{"compound": "alpha-cristobalite SiO2(100) surface", "system": "7.6 Å thick", "method": "GGA-PBE", "remark": "doubtful: it includes the strain energy of another functional's geometry", "surface energy σ [J m-2]": 0.55, "observed": "SiO2 (amorphous): mean surface energy = 0.259 J/m² (296 K, surface in air, HF solution calorimetry)"}
{"compound": "alpha-Cr(111) surface", "system": "6.5 Å thick", "method": "AM05", "DOS within ~0.2 eV of EF [states/eV per atom]": 1.301}
{"compound": "TiMoPt2Ni2", "space_group": "Cm", "system": "(010) surface, 8.2 Å film", "method": "GGA-PBEsol", "nearest-neighbor distance averaged over all atoms [Å]": 2.506, "film thickness (nucleus to nucleus) [Å]": 6.934, "shortest interatomic distance [Å]": 2.403}
{"compound": "Bi3Pd2Pt", "space_group": "R-3c, #167", "method": "PET-OMAD-S (machine-learned potential)", "C44 [GPa]": 36.83, "Poisson's ratio from the Hill-averaged bulk and shear moduli": 0.375, "polycrystalline P-wave velocity [km s⁻¹]": 3.288, "S-wave velocity of the polycrystalline material [km s⁻¹]": 1.470, "Debye characteristic temperature from elastic data [K]": 175.5}
{"compound": "tetragonal TiBaO3", "space_group": "P4mm, #99", "system": "neutral oxygen vacancy (VO) (2-fold site), 40-site supercell, all Δμ = 0 relative to the elemental phases", "method": "MACE-MPA-0 (machine-learned potential)", "E_form [eV]": 4.55}
{"compound": "2H-NbLiS2(11-20) surface", "space_group": "P63/mmc, #194", "system": "6.7 Å thick", "method": "CHGNet 0.3.0 (machine-learned potential)", "surface energy σ [J m-2]": 0.83}
{"compound": "Al2GaAsSb2", "space_group": "Imm2, #44", "method": "MACE-MPA-0 (machine-learned potential)", "Debye characteristic temperature from elastic data [K]": 271.0}
{"compound": "In4NPAs2", "space_group": "R3m, #160", "system": "neutral phosphorus vacancy (VP), 32-site supercell, all Δμ = 0 relative to the elemental phases", "method": "MACE-MPA-0 (machine-learned potential)", "E_form [eV]": 1.63}